When Ba8ZrNb19O36 (P4/mmm) is calculated with DFT-r2SCAN, the volumetric mass density is 6.82 g/cc, the energy relative to the most stable decomposition products is 2 meV atom⁻¹, the atomization energy per atom is 6.70 eV/atom and the Fermi-level density of states is 0.14 per eV per atom.
We ran DFT-r2SCAN on AlHf4N3 (P63/mmc) and found that its volumetric mass density is 11.94 g/cc, its energy relative to the most stable decomposition products is 21 meV atom⁻¹, its atomization energy per atom is 6.97 eV/atom and its Fermi-level density of states is 0.23 per eV per atom.
When Ag2ZnSiTe4 (I-42m) is calculated with DFT-HSE06, the computed direct band gap is 0.96 eV.
We ran DFT-r2SCAN on a (1 0 -2) slab of Ba2P2Se6 (P21/c) and found that its surface energy per unit area is 0.27 J m⁻².
We ran rev-vdW-DF2 on Ba2CuO3 (Immm) and found that its ΔEf is -2.16 eV/atom.
When InGeO3 (P-31m) is calculated with DFT-r2SCAN, the volumetric mass density is 5.32 g/cc, the energy relative to the most stable decomposition products is 19 meV atom⁻¹ and the atomization energy per atom is 4.69 eV/atom.
We ran DFT-r2SCAN on Sc3Ni2Si3 (Cmcm) and found that its unscreened plasma frequency ωp from the r²SCAN functional is 2.62 eV, its r2SCAN resistivity of a square wire of width 8 nm at 300 K is 55.2 μΩ cm, its resistivity due to phonon scattering at 77 K, calculated with Ziman's formula is 4.98 μΩ cm, its electron transport lifetime τtr at 300 K (Drude model, r2SCAN) is 17.1 fs, its phonon-limited temperature coefficient of resistivity α (r2SCAN, 300 K) is 0.382 % per K and its r2SCAN electrical resistivity anisotropy ratio (max/min) is 1.95.
We ran DFT-r2SCAN on HoRhGe (Pnma) and found that its volumetric mass density is 10.26 g/cc, its energy relative to the most stable decomposition products is -31 meV atom⁻¹ and its Fermi-level density of states is 0.39 per eV per atom.
When CdZn7O8 (P3m1) (temperature: 300, mass of: Cd, mass: 40.1) is calculated with Boltzmann equation in the hybrid HSE06, with Cd's mass set to 40.1, the Γ_4ph/Γ_total of heat-carrying modes (300 K, BTE, HSE06, modified mass for one element) is 10.0 %, the median mean free path for heat conduction at 300 K from the phonon Boltzmann equation with HSE06 and a modified mass for one element is 136.3 nm, the κ_lat(300 K) along the a axis from the BTE with HSE06 force constants and mass substitution on one element is 26.42 W m-1 K-1, the κL along b at 300 K (BTE, HSE06, one element's mass modified) is 26.42 W m-1 K-1 and the HSE06 phonon thermal conductivity in the c direction at 300 K from the Boltzmann transport equation with the mass of one atomic species changed is 28.97 W m-1 K-1.
When CuMg4O2(AsO4)2 (P-1) is calculated with r2SCAN+U, the ΔEf is -2.17 eV/atom.
We ran vdW-DF3-opt2 on berndtite (SnS2) (P-3m1) and found that its total magnetic moment per atom is 0.00 μ_B/atom.
When Na2GeP2 (Ibam) is calculated with r2SCAN+rVV10, the volumetric mass density is 2.64 g/cc, the energy relative to the most stable decomposition products is 42 meV atom⁻¹ and the atomization energy per atom is 3.06 eV/atom.
When CdIrF6 (R-3) is calculated with DFT-r2SCAN (remark: the magnetic order is undecided), the total magnetic moment per atom is 0.12 μ_B/atom.
We ran r2SCAN+rVV10 on the (11-20) surface of CdInAsS (R3m) and found that its surface energy per unit area is 0.60 J m⁻².
When TaNb2VTe8 (R3m) is calculated with DFT-r2SCAN, the bulk modulus B0 is 25 GPa.
We ran HSEsol on K2CuSb (Cmcm) and found that its volume per atom is 31.8 A^3/atom.
We ran r2SCAN+rVV10 on a (1 1 3) slab of pseudowollastonite (CaSiO3) (C2/c) (remark: may be polar) and found that its surface energy per unit area is 1.15 J m⁻².
When Y4Zr3O12 (P-1) is calculated with DFT-r2SCAN, the r2SCAN phonon thermal conductivity in the a direction at 600 K from Boltzmann transport theory is 3.37 W m-1 K-1, the κ_lat,b (600 K, BTE, r2SCAN) is 3.86 W m-1 K-1, the c-axis lattice thermal conductivity at 600 K from the Boltzmann transport equation with r2SCAN is 3.01 W m-1 K-1, the Λ at κ_cum/κL = 0.5 (r2SCAN phonon BTE, 600 K) is 24.4 nm, the lattice contribution to the thermal conductivity at 600 K (directional average, single isotope per element, r2SCAN + BTE) is 3.45 W m-1 K-1 and the fractional four-phonon contribution to the inverse lifetime of heat-carrying phonons at 600 K from Boltzmann transport theory at the r2SCAN level is 7.3 %.
We ran DFT-r2SCAN on TbGa (Cmcm) and found that its intermediate-to-maximum principal plasma frequency ratio is 0.82, its solar absorptivity of a planar surface is 52 %, its T_vis (daylight, 10 nm thick film) is 34.5 %, its plasmonic quality factor −ε1/ε2 at 555 nm is 0.00, its R(555 nm) is 44 % and its 555 nm reflectivity contrast between light polarizations is 22 points.
We ran DFT-r2SCAN on a (20-21) slab of Ta2GeC (P63/mmc) and found that its surface energy per unit area is 2.15 J m⁻².
When Al4TiO8 (C2/m) is calculated with DFT-HSE06, the ΔEf is -3.15 eV/atom.
We ran DFT-HSE06 on CaGeTe2 (Pm) and found that its static dielectric constant is 23.2.
We ran DFT-r2SCAN on the (105) surface of Sr4Zn (I4/mmm) and found that its electron work function is 2.71 eV.
When a (01-15) slab of YHf3N4 (R-3m) is calculated with DFT-PBEsol, the electron work function is 2.43 eV.
We ran DFT-r2SCAN on Al6C3N2 (R-3m) and found that its volumetric mass density is 3.04 g/cc, its energy relative to the most stable decomposition products is 101 meV atom⁻¹ and its atomization energy per atom is 5.54 eV/atom. Measurements on it find a density of 3.076 g/cm³ (X-ray density, X-ray diffraction).
When BaPd2Sn (Pnma) is calculated with r2SCAN+rVV10, the volume per atom is 23.9 A^3/atom.
We ran DFT-r2SCAN on Sr3In4Al2 (Cm) and found that its rms electron velocity at the Fermi level is 5.29 10⁵ m/s, its plasma energy along the a direction is 2.43 eV, its b-axis plasma frequency is 3.05 eV and its plasma energy along the c direction is 2.02 eV.
When RuBe2 (P63/mmc) is calculated with DFT-r2SCAN (remark: the magnetic order is undecided), the largest site-resolved magnetic moment is 0.35 μB, the volume magnetization μ0M is 0.14 T, the absolute value of the spin polarization at EF is 17 % and the ferromagnetic stabilization energy relative to the lowest competing magnetic order is 2 meV per magnetic atom.
We ran r2SCAN, from the Fermi surface on Ru3Os (P63/mmc) and found that its average plasma frequency is 7.30 eV.
We ran r2SCAN+U on a (0 0 1) slab of β-NiC2O4 and found that its surface energy per unit area is 0.36 J m⁻².
When MoSi (P213) is calculated with DFT-r2SCAN, the r2SCAN resistivity of a square wire of width 8 nm at 300 K is 95.0 μΩ cm.
We ran r2SCAN+U on BeCr2O4 (Pnma) and found that its total magnetic moment per atom is 0.00 μ_B/atom.